DFT results

crystal  space group  method  m<sub>e</sub>* [m₀]
Cd1 Ge1 O6 Te1  P312  r2SCAN+rVV10  0.28
Rb2GeClIBr2  Immm  DFT-PBEsol  0.11